First-principles data

| compound | system | theory | remark | quadrupole coupling C_Q of ⁶⁷Zn [MHz] | field-gradient asymmetry η |
|---|---|---|---|---|---|
| amorphous-phase InGaZnO4 | Zn atom (neighbours O at 1.98, 1.98, 2.02 and 2.05 Å; nearest metal Ga at 2.98 Å; 2.67 Å from the defect) at an O vacancy (charge +2; the missing O was bonded to 1 In, 1 Ga and 1 Zn; nearest metals Ga at 2.3 Å, In at 2.5 Å, Zn at 2.7 Å, Ga at 2.7 Å and Ga at 3.2 Å) | r²SCAN | such values missed their lab check; a learned potential made the glass | 48.5 | 0.15 |